First-principles data

- a-HfO₂ (6.7 OH/nm²), reaction C4H11O3Si* + H2O → Si(nBu)(OH)3 + OH* at a full inhibitor layer of butyltrihydroxysilane (bound by Si(nBu)(OH)3 + OH* → SiC4H11O3* + H2O; 4.2 per nm²), 1.19 nm² cell: rev-vdW-DF2//r²SCAN+rVV10 (remark: r2SCAN+rVV10 missed its lab check on layers' densities and losses; a higher saddle may lie on the way; a lower path may exist; one patch of a glass that a learned potential made; the reference surface relaxed to a lower form) barrier height measured from the adsorbed state 1.03 eV, TS energy relative to separated reactants 0.23 eV
- clean TiN(100), reaction [C4H7O2]* + MoO2Cl2 → Cl* + [C4H7O2]MoO2Cl* at a full inhibitor layer of butanoic acid (bound by nPrCOOH → C4H7O2* + ½ H2; 5.6 per nm²), 1.78 nm² cell: rev-vdW-DF2//r²SCAN+rVV10 (remark: not checked against measurements; from a constrained structure, not a true saddle; the adsorbed precursor is ionized, so this holds only at about one per cell; the constraint may raise the top) barrier height measured from the adsorbed state 2.00 eV